Computed values

| formula | symmetry | theory | result |
|---|---|---|---|
| hexagonal In3Mg6La2 | #189 | r2SCAN | spectral position of the reflectivity minimum 430 nm; reflectance at the local minimum of the reflection spectrum 54 % |
| monoclinic PdHgKF6 | #5 | r2SCAN | effective density of states in the valence band at 300 K 1.9e+21 per cm³; separation of the two highest valence bands in the VBM spin channel 1.06 eV; energy offset to the valence-band maximum of the other spin channel 0.93 eV |
| tetragonal CuRb4CsO2Se | #123 | r2SCAN+rVV10 | electron DOS effective mass 0.97 mₑ; electron effective density of states (Nc) at 300 K 2.4e+19 per cm³; energy separation to the next conduction band 1.36 eV; hole effective mass 3.9 mₑ; hole density-of-states effective mass 9.7 mₑ; effective density of states in the valence band at 300 K 7.5e+20 per cm³ |
| SrGa2Ge2 | P-3m1 | r2SCAN | Fermi-level DOS projected onto Sr 4d orbitals (per eV per Sr atom) 0.097; Fermi-level DOS projected onto Ga 4s orbitals (per eV per Ga atom) 0.055; Fermi-level DOS projected onto Ga 4p orbitals (per eV per Ga atom) 0.060; Fermi-level DOS projected onto Ge 4s orbitals (per eV per Ge atom) 0.015; Fermi-level DOS projected onto Ge 4p orbitals (per eV per Ge atom) 0.17 |
| rhombohedral SnMg3Cl8 | #166 | r2SCAN+rVV10 | me* (∥ ab) 0.58 mₑ; effective mass of electrons along the crystallographic c axis 16 mₑ |
| orthorhombic Fe4YB2 | #65 | r2SCAN | CIE L* 78; CIE a* 3; CIELAB b* (+ yellow, − blue) 3; chroma C* 4 |
| monoclinic Cu2AsF6 | #15 | r2SCAN+rVV10 | copper site moment 0.42 μB |
| monoclinic Na4CmO4 | #12 | r2SCAN | formation enthalpy -2.00 eV/atom |